Calculated properties

With SOGGA11, we obtain for arsenic replacing antimony (AsSb) in orthorhombic Au3Sb2 (space group Ibam) (1 in 12) a mean density of states in a window of roughly ±0.4 eV centred on E_F of 0.412 states/eV per atom.
Calculations on a neutral vacant nitrogen site (VN) in orthorhombic BNTi2 (space group Cmcm) (32-atom cell) with HSE12 yield a mean density of states in a window of roughly ±0.4 eV centred on E_F of 0.250 states/eV per atom.
With HSE12s, we obtain for a neutral hydrogen interstitial defect (H_{i}) in hexagonal HfNi6Si4 (space group P-6m2) (33-atom cell) a mean density of states in a window of roughly ±0.4 eV centred on E_F of 0.335 states/eV per atom.
Calculations on Sb substituting for Mn in MnCo2Al (space group Fm-3m) (1 in 8) with BEEF-vdW yield a mean density of states in a window of roughly ±0.4 eV centred on E_F of 0.647 states/eV per atom, a spin polarization P close to the Fermi level of 52.43 %, a net magnetic moment of the simulation cell (spin only) of 30.26 μB and a maximum spin magnetic moment on a single atom of 2.833 μB.
Calculations on silver replacing platinum (AgPt) in tetragonal Ga3PtSr (space group I4mm) (1 in 5) with SG4 yield a mean density of states in a window of roughly ±0.4 eV centred on E_F of 0.420 states/eV per atom.
Calculations on a neutral indium self-interstitial (In_{i}) in trigonal In3Ru2Sc3 (space group P31m) (24-atom cell) with DFT-PBEsol yield a mean density of states in a window of roughly ±0.4 eV centred on E_F of 0.681 states/eV per atom.
Calculations on Ir5Al6 (space group C2/m) with GAM yield a mean density of states in a window of roughly ±0.4 eV centred on E_F of 0.263 states/eV per atom.
With DFT (r2SCAN), we obtain for a neutral vacant iron site (VFe) (site 3 of 6) in orthorhombic Fe14GeMn (space group Cmmm) (32-atom cell) a mean density of states in a window of roughly ±0.4 eV centred on E_F of 0.714 states/eV per atom, a spin polarization P close to the Fermi level of -51.13 %, a net magnetic moment of the simulation cell (spin only) of 77.37 μB and a maximum spin magnetic moment on a single atom of 3.408 μB.
With DFT (r2SCAN), we obtain for Ta substituting for Nb (site 2 of 3) in Nb5Ir7 (space group Pmm2) (10% Ta) a mean density of states in a window of roughly ±0.4 eV centred on E_F of 0.764 states/eV per atom.
With r2SCAN+D4, we obtain for a neutral vacant calcium site (VCa) (20-fold site) in monoclinic Ag2Ca3Zn7 (space group C2/m) (36-atom cell) a mean density of states in a window of roughly ±0.4 eV centred on E_F of 0.424 states/eV per atom.
With DFT-PBEsol, we obtain for manganese replacing cobalt (MnCo) (site 2 of 3) in trigonal AlCo4W (space group P-3m1) (1 in 24) (remark: doubtful) a mean density of states in a window of roughly ±0.4 eV centred on E_F of 1.296 states/eV per atom, a spin polarization P close to the Fermi level of -5.79 %, a net magnetic moment of the simulation cell (spin only) of 3.998 μB and a maximum spin magnetic moment on a single atom of 0.657 μB.
Calculations on tetragonal Al2Co3Cu (space group P4/mmm) with PBEsol+SOC yield a mean density of states in a window of roughly ±0.4 eV centred on E_F of 0.929 states/eV per atom, a maximum spin magnetic moment on a single atom of 0.476 μB and a magnitude of the largest atomic orbital magnetic moment of 0.023 μB.
With r2SCAN-L, we obtain for Mg4IrCu3 (space group P4/mmm) a mean density of states in a window of roughly ±0.4 eV centred on E_F of 0.377 states/eV per atom.
With DFT (LDA), we obtain for SrIr2O6 (space group P-31m) a mean density of states in a window of roughly ±0.4 eV centred on E_F of 0.810 states/eV per atom and a maximum spin magnetic moment on a single atom of 0.000 μB.
With hybrid DFT (HSE06), we obtain for orthorhombic ordered YAs0.75Sb0.25 (space group Cmmm) a mean density of states in a window of roughly ±0.4 eV centred on E_F of 0.073 states/eV per atom.
Calculations on bismuth replacing tin (BiSn) in cubic Ba2O6ScSn (space group Fm-3m) (1 in 4) with DFT-PBEsol yield a mean density of states in a window of roughly ±0.4 eV centred on E_F of 0.647 states/eV per atom.
Calculations on Zr10Si7 (space group P-31m) with hybrid DFT (HSE06) yield a mean density of states in a window of roughly ±0.4 eV centred on E_F of 0.442 states/eV per atom.
Calculations on barium replacing calcium (BaCa) in rhombohedral As2CaTa (space group R-3m) (1 in 7) with hybrid DFT (HSE06) yield a mean density of states in a window of roughly ±0.4 eV centred on E_F of 0.330 states/eV per atom.
Calculations on Mg3ZnIn2 (space group P4/mmm) with BLYP yield a mean density of states in a window of roughly ±0.4 eV centred on E_F of 0.385 states/eV per atom.
With DFT-PBEsol, we obtain for a neutral vacant nitrogen site (Va_{N}) (next to 3 Cr and 3 V) in hexagonal CrN4V2W (space group P-6m2) (32-atom cell) a mean density of states in a window of roughly ±0.4 eV centred on E_F of 0.482 states/eV per atom.
Calculations on a neutral O interstitial in AuAg14Bi (space group Amm2) (32-atom cell) with DFT-PBEsol yield a mean density of states in a window of roughly ±0.4 eV centred on E_F of 0.292 states/eV per atom.
With DFT (LDA), we obtain for VCl2I (space group Amm2) a mean density of states in a window of roughly ±0.4 eV centred on E_F of 0.670 states/eV per atom, a spin polarization P close to the Fermi level of 80.43 % and a maximum spin magnetic moment on a single atom of 1.866 μB.
Calculations on SrPd2Ga3 (space group P6/mmm) with DFT-PBEsol yield a mean density of states in a window of roughly ±0.4 eV centred on E_F of 0.486 states/eV per atom.
With DFT-PBEsol, we obtain for arsenic replacing ruthenium (AsRu) in B2 AlRu (1 in 16) a mean density of states in a window of roughly ±0.4 eV centred on E_F of 0.626 states/eV per atom.